Simulation summary

Na2RhO2F (P-3m1) by DFT-PBEsol -> volume 11 Å³ per atom
orthorhombic NbW₃Si₈ (Pmmm) by AM05 -> volume 14 Å³ per atom
MnSn4 (Im-3m) by DFT (LDA) -> density of states within about 0.2 eV of the Fermi level 0.518 states/eV per atom, spin polarisation near the Fermi level 10.56 %, largest spin moment on one atom 3.341 μB
cubic PdIn₂F₆ (Fm3̄m) by DFT (r2SCAN) -> density 4.805 g/cm³, mean distance to the nearest neighbour 2.165 Å, lattice constant a 8.537 Å, mean distance from the In site to its 12 nearest neighbours 3.026 Å
rhombohedral Na₂CaGeCl₆ (R3), under an applied pressure of 2 GPa by DFT (r2SCAN) -> change in volume -5.784 %
tetragonal CsSr₂F₅ (I4/mmm) by DFT-PBEsol -> mean electron effective mass 0.52 electron masses
orthorhombic SrGa₂O₄ (Pnma) by hybrid DFT (HSE06) -> density 6.303 g/cm³, mean distance to the nearest neighbour 2.061 Å, lattice constant a 9.381 Å, lattice constant b 3.021 Å, lattice constant c 10.82 Å, mean distance from the Ga site to its 6 nearest neighbours 2.030 Å
orthorhombic V₂O₃ (Immm) by hybrid DFT (HSE06) -> formation energy -2.4 eV per atom [experimental value: V2O3 (R-3c): formation enthalpy = -1238 kJ/mol (298 K)]